Calculated properties

polar Pca2₁ HfO₂ containing Dy on 12.5% of cation sites together with compensating O-site vacancies on 3.12% of O sites (zero external stress, random alloy modelled by one Hf₂₈Dy₄O₆₂ SQS) was studied in LDA (remark: not checked against measurements), where its Hill bulk modulus equals 223 GPa and its Hill shear modulus equals 94 GPa.

Within r²SCAN+rVV10, monoclinic (P21/c) HfO2 with Sn on 3.12% of the cation sites and uncompensated vacancies on 1.56% of the O sites (stress-free, one quasi-random Hf31SnO63 cell) (remark: not checked against measurements) is found to have a Hill bulk modulus of 176 GPa and a Hill shear modulus of 97 GPa.

tetragonal (P42/nmc) ZrO2 with Pb on 9.38% of the cation sites and compensating vacancies on 4.69% of the O sites (stress-free, one quasi-random Zr29Pb3O61 cell) was studied in r²SCAN+rVV10 (remark: not checked against measurements; the tetragonal cell is distorted, and is tetragonal only on average), where its Hill bulk modulus equals 192 GPa and its Hill shear modulus equals 75 GPa.

Within r²SCAN+rVV10, dual cation-doped m-HfO₂ (P21/c) with Al on 12.5% and Ti on 6.25% of cation sites and charge-compensating vacancies on 3.12% of O sites (zero external stress, random alloy modelled by one Hf₂₆Al₄Ti₂O₆₂ SQS) (remark: not checked against measurements) is found to have a Hill bulk modulus of 208 GPa and a Hill shear modulus of 94 GPa.

HfO₂ (polar orthorhombic, No. 29) doped with Sc on 3.12% of cation sites and F on 1.56% of anion sites (zero external stress, random alloy modelled by one Hf₃₁ScO₆₃F SQS) was studied in GGA-PBEsol (remark: not checked against measurements), where its Hill bulk modulus equals 219 GPa and its Hill shear modulus equals 112 GPa.

Within LDA, polar orthorhombic (Pca21) HfO2 with Cd on 9.38% of the cation sites and compensating vacancies on 4.69% of the O sites (stress-free, one quasi-random Hf29Cd3O61 cell) (remark: not checked against measurements) is found to have a Hill bulk modulus of 218 GPa and a Hill shear modulus of 92 GPa.

polar Pca2₁ Hf₀.₅Zr₀.₅O₂ containing Cd on 6.25% of cation sites together with compensating O-site vacancies on 3.12% of O sites (zero external stress, random alloy modelled by one Hf₁₅Zr₁₅Cd₂O₆₂ SQS) was studied in r²SCAN (remark: not checked against measurements), where its Hill bulk modulus equals 204 GPa and its Hill shear modulus equals 97 GPa.

oxygen-deficient, strontium-doped ZrO₂ in the polar Pca21 structure (compensating vacancies on 3.12% of O sites, dopants on 6.25% of cation sites and filling adjacent cation layers one by one along the c axis) (Zr₃₀Sr₂O₆₂ cell at its equilibrium lattice parameters) was studied in GGA-PBEsol (remark: not checked against measurements), where its Hill bulk modulus equals 197 GPa and its Hill shear modulus equals 85 GPa.

Si-doped, O-deficient polar orthorhombic Pca2_1 Hf₀.₅Zr₀.₅O₂ with Si on 3.12% of cation sites and uncompensated vacancies on 1.56% of O sites (zero external stress, random alloy modelled by one Zr₁₆Hf₁₅SiO₆₃ SQS) was studied in r²SCAN (remark: not checked against measurements), where its Hill bulk modulus equals 196 GPa and its Hill shear modulus equals 104 GPa.

Te-alloyed polar Pca2₁ ZrO₂ with Te on 12.5% of cation sites (zero external stress, random alloy modelled by one Zr₂₈Te₄O₆₄ SQS) was studied in GGA-PBEsol (remark: not checked against measurements), where its Hill bulk modulus equals 193 GPa and its Hill shear modulus equals 95 GPa.

Within r²SCAN+rVV10, monoclinic (P21/c) HfO2 with Ta on 3.12% of the cation sites and N on 1.56% of the anion sites (stress-free, one quasi-random Hf31TaO63N cell) (remark: not checked against measurements) is found to have a Hill bulk modulus of 198 GPa and a Hill shear modulus of 105 GPa.

Within r²SCAN+rVV10, tetragonal P42/nmc Hf₀.₅Zr₀.₅O₂ co-doped with Gd on 6.25% of cation sites and F on 3.12% of anion sites (zero external stress, random alloy modelled by one Hf₁₅Zr₁₅Gd₂O₆₂F₂ SQS) (remark: not checked against measurements) is found to have a Hill bulk modulus of 190 GPa and a Hill shear modulus of 59 GPa.

Within r²SCAN+rVV10, monoclinic (P21/c) Hf0.5Zr0.5O2 with La on 6.25% of the cation sites, Sc on 6.25% of the cation sites and compensating vacancies on 3.12% of the O sites (stress-free, one quasi-random Hf14Zr14La2Sc2O62 cell) (remark: not checked against measurements) is found to have a Hill bulk modulus of 139 GPa and a Hill shear modulus of 80 GPa.

Within GGA-PBEsol, polar orthorhombic (Pca2_1) ZrO₂, La on 6.25% of cation sites, Ce on 3.12% of cation sites, compensating O vacancies on 1.56% of O sites (zero external stress, random alloy modelled by one Zr₂₉La₂CeO₆₃ SQS) (remark: not checked against measurements) is found to have a Hill bulk modulus of 195 GPa and a Hill shear modulus of 89 GPa.

Within r²SCAN+rVV10, polar orthorhombic (Pca21) Hf0.5Zr0.5O2 with Ga on 6.25% of the cation sites, Sc on 6.25% of the cation sites and compensating vacancies on 3.12% of the O sites (stress-free, one quasi-random Hf14Zr14Ga2Sc2O62 cell) (remark: not checked against measurements; a more distorted form of the stress-free polar phase is lower) is found to have a Hill bulk modulus of 192 GPa and a Hill shear modulus of 90 GPa.

Within r²SCAN+rVV10, vacancy-compensated Yb-doped Hf₀.₅Zr₀.₅O₂ (monoclinic, P21/c) with 6.25% Yb on cation sites and 1.56% vacancies on O sites (zero external stress, random alloy modelled by one Hf₁₅Zr₁₅Yb₂O₆₃ SQS) (remark: not checked against measurements) is found to have a Hill bulk modulus of 186 GPa and a Hill shear modulus of 94 GPa.

Within r²SCAN+rVV10, La-doped t-ZrO₂ (P42/nmc, 12.5% cation substitution, 3.12% of O sites vacant for charge compensation, dopants filling successive cation planes normal to the polar-phase c axis) (Zr₂₈La₄O₆₂ cell at its equilibrium lattice parameters) (remark: not checked against measurements; the tetragonal cell is distorted, and is tetragonal only on average) is found to have a Hill bulk modulus of 187 GPa and a Hill shear modulus of 69 GPa.

Within r²SCAN+rVV10, polar Pca2₁ Hf₀.₅Zr₀.₅O₂ containing Pb on 9.38% of cation sites together with compensating O-site vacancies on 4.69% of O sites (zero external stress, random alloy modelled by one Zr₁₅Hf₁₄Pb₃O₆₁ SQS) (remark: not checked against measurements) is found to have a Hill bulk modulus of 168 GPa and a Hill shear modulus of 89 GPa.

polar orthorhombic (Pca21) ZrO2 with Nb on 12.5% of the cation sites and N on 6.25% of the anion sites (stress-free, one quasi-random Zr28Nb4O60N4 cell) was studied in LDA (remark: not checked against measurements), where its Hill bulk modulus equals 229 GPa and its Hill shear modulus equals 110 GPa.

polar orthorhombic (Pca21) HfO2 with La on 6.25% of the cation sites, compensating vacancies on 1.56% of the O sites and uncompensated vacancies on 1.56% of the O sites (stress-free, one quasi-random Hf30La2O62 cell) was studied in GGA-PBEsol (remark: not checked against measurements; the gap is narrow, which makes responses unsure), where its Hill bulk modulus equals 200 GPa and its Hill shear modulus equals 101 GPa.

Within r²SCAN+rVV10, polar orthorhombic (Pca21) HfO2 with C on 3.12% of the cation sites (stress-free, one quasi-random Hf31CO64 cell) (remark: not checked against measurements) is found to have a Hill bulk modulus of 219 GPa and a Hill shear modulus of 112 GPa.

polar orthorhombic (Pca21) ZrO2 with S on 6.25% of the anion sites (Zr₃₂O₆₀S₄ cell at its equilibrium lattice parameters) was studied in r²SCAN+rVV10 (remark: not checked against measurements), where its Hill bulk modulus equals 195 GPa and its Hill shear modulus equals 87 GPa.

Within r²SCAN+rVV10, polar Pca2₁ HfO₂ containing Tb on 12.5% of cation sites together with compensating O-site vacancies on 3.12% of O sites (zero external stress, random alloy modelled by one Hf₂₈Tb₄O₆₂ SQS) (remark: not checked against measurements) is found to have a Hill bulk modulus of 210 GPa and a Hill shear modulus of 92 GPa.

ZrO₂ in the tetragonal P42/nmc phase with 3.12% strontium and 6.25% tantalum substitution on the cation sublattice (zero external stress, random alloy modelled by one Zr₂₉Ta₂SrO₆₄ SQS) was studied in r²SCAN+rVV10 (remark: not checked against measurements), where its Hill bulk modulus equals 164 GPa and its Hill shear modulus equals 52 GPa.

polar orthorhombic (Pca21) ZrO2 with La on 3.12% of the cation sites and Nb on 3.12% of the cation sites (stress-free, one quasi-random Zr30LaNbO64 cell) was studied in GGA-PBEsol (remark: not checked against measurements), where its Hill bulk modulus equals 199 GPa and its Hill shear modulus equals 99 GPa.

Within r²SCAN, polar Pca2₁ ZrO₂ containing B on 6.25% of cation sites together with compensating O-site vacancies on 1.56% of O sites (zero external stress, random alloy modelled by one Zr₃₀B₂O₆₃ SQS) (remark: not checked against measurements) is found to have a Hill bulk modulus of 192 GPa and a Hill shear modulus of 90 GPa.

Within r²SCAN+rVV10, vacancy-compensated Sc-doped HfO₂ (monoclinic, P21/c) with 18.8% Sc on cation sites and 4.69% vacancies on O sites (zero external stress, random alloy modelled by one Hf₂₆Sc₆O₆₁ SQS) (remark: not checked against measurements) is found to have a Hill bulk modulus of 199 GPa and a Hill shear modulus of 94 GPa.

oxygen-deficient, aluminum-doped HfO₂ in the polar Pca21 structure (compensating vacancies on 3.12% of O sites, dopants on 12.5% of cation sites and filling adjacent cation layers one by one along the c axis) (Hf₂₈Al₄O₆₂ cell at its equilibrium lattice parameters) was studied in r²SCAN (remark: not checked against measurements; uncertain, as one strain is very soft), where its Hill bulk modulus equals 174 GPa and its Hill shear modulus equals 77 GPa.

Within r²SCAN+rVV10, Ge:ZrO₂, tetragonal P42/nmc, 12.5% cation-site substitution, dopants ordered into adjacent cation planes in turn perpendicular to the polar-phase c axis (Zr₂₈Ge₄O₆₄ cell at its equilibrium lattice parameters) (remark: not checked against measurements) is found to have a Hill bulk modulus of 178 GPa and a Hill shear modulus of 69 GPa.

Within GGA-PBEsol, polar Pca2₁ Hf₀.₅Zr₀.₅O₂ containing Nd on 12.5% of cation sites together with compensating O-site vacancies on 3.12% of O sites (zero external stress, random alloy modelled by one Hf₁₄Zr₁₄Nd₄O₆₂ SQS) (remark: not checked against measurements) is found to have a Hill bulk modulus of 193 GPa and a Hill shear modulus of 82 GPa.

polar orthorhombic (Pca2_1) Hf₀.₅Zr₀.₅O₂, Y on 3.12% of cation sites, Gd on 3.12% of cation sites, compensating O vacancies on 1.56% of O sites (zero external stress, random alloy modelled by one Hf₁₅Zr₁₅YGdO₆₃ SQS) was studied in LDA (remark: not checked against measurements), where its Hill bulk modulus equals 223 GPa and its Hill shear modulus equals 105 GPa.

monoclinic (P21/c) Hf0.5Zr0.5O2 with Y on 6.25% of the cation sites and compensating vacancies on 1.56% of the O sites (stress-free, one quasi-random Hf15Zr15Y2O63 cell) was studied in r²SCAN+rVV10 (remark: not checked against measurements), where its Hill bulk modulus equals 193 GPa and its Hill shear modulus equals 92 GPa.